DFT results

rock-salt LaS (space group Fm-3m) / PBE+D3 (remark: without LO-TO splitting) / top optical phonon: 262 cm⁻¹